Computed values

formula & space group & case & theory & calculated E$_{g}$ (direct) [eV] \\
\hline
YSc4N5 & C2/m & (100) surface, 18.8 Å film & DFT (PBE) & 0.333 \\
LiBaBi & P$\bar{6}$m2, No. 187 & - & PBE+rVV10L & 0.295 \\
YScInN$_{3}$ & - & film with its surfaces parallel to the (010) planes, about 7 Å thick (on the ordered crystal's own axes), with La for the outermost Y & DFT (PBEsol) & 1.398 \\
Ge$_{4}$SSe$_{3}$ & Pmc2$_{1}$, No. 26 & - & HSE06@PBE & 1.496 \\